When the gas-phase dissociative electron attachment e⁻ + Hacac → CH3C(OH)CHCO + CH3⁻ (parent molecule: acetylacetone (enol)) is calculated with r2SCAN-D4//ωB97X-D3(BJ) (remark: not checked against measurements), the thermochemical threshold at 0 K is 3.67 eV. We ran PBE0-D3(BJ)//ωB97X-D3(BJ) on Br-atom loss on electron ionization of gaseous AlCl2Br (products: AlCl2⁺ + Br + 2 e⁻) (remark: not checked against measurements) and found that its thermochemical threshold at 0 K is 12.08 eV.